{"formula": "Na3LiI4", "sg": "R-3m", "case": "(10-10) surface, 6.5 Å film", "xc": "r2SCAN", "remark": "doubtful: it includes the strain energy of another functional's geometry", "surface energy [J/m²]": 0.3}
{"formula": "4H-silver", "case": "(10-10) facet, 9.9 Å slab", "xc": "EAM (force field)", "surface energy [J/m²]": 0.7, "experiment": "Ag (Fm-3m): mean surface energy = 1.14 J/m² (crystal-vapor)"}
{"formula": "tetragonal TiMoN", "sg": "#109", "case": "(110) facet, 5.9 Å slab", "xc": "LDA", "remark": "doubtful: it includes the strain energy of another functional's geometry", "surface energy [J/m²]": 3.1}
{"formula": "tetragonal PdAu", "sg": "#129", "case": "(100) facet, 5.7 Å slab", "xc": "EAM (force field)", "surface energy [J/m²]": 1.4}
{"formula": "monoclinic ordered Ge0.5Si0.5O2", "sg": "#9", "case": "(010) facet, 8.9 Å slab", "xc": "PET-MAD-S 1.6 (machine-learned potential)", "surface energy [J/m²]": 1.1}
{"formula": "hexagonal LaHg2", "sg": "#191", "case": "(11-20) facet, 12.5 Å slab", "xc": "LDA", "surface energy [J/m²]": 1.1}
{"formula": "rocksalt hafnium nitride", "case": "(001) facet, 6.8 Å slab", "xc": "optB88-vdW", "remark": "doubtful: it includes the strain energy of another functional's geometry", "surface energy [J/m²]": 1.8}
{"formula": "FeCoB2", "sg": "Pmn21", "case": "(100) surface, 9.0 Å film", "xc": "PBE", "surface energy [J/m²]": 3.0}
{"formula": "RhAl3", "sg": "P4/mmm", "case": "(110) surface, 4.0 Å film", "xc": "r2SCAN", "remark": "doubtful: it includes the strain energy of another functional's geometry", "surface energy [J/m²]": 1.6}
{"formula": "chalcopyrite cadmium tin arsenide", "sg": "#122", "case": "(110) facet, 8.6 Å slab", "xc": "PBEsol", "surface energy [J/m²]": 0.5}
{"formula": "tetragonal Cs2CdF4", "sg": "#139", "case": "(001) facet, 22.3 Å slab", "xc": "r2SCAN+rVV10", "remark": "doubtful: it includes the strain energy of another functional's geometry", "surface energy [J/m²]": 0.2}
{"formula": "wurtzite AlN", "sg": "P63mc", "case": "(11-20) surface, 7.8 Å film", "xc": "r2SCAN+D4", "surface energy [J/m²]": 2.7}